- transition state of the gas-phase ligand exchange Ir(hfac)(CO)2 + Zn(C2H5)2 → Ir(C2H5)(CO)2 + Zn(C2H5)(hfac), singlet path; hfac: hexafluoroacetylacetonate: ωB97X-D3(BJ) Zn-O distance (forming bond) 2.93 Å, Zn-O Mayer bond order (forming bond) 0.00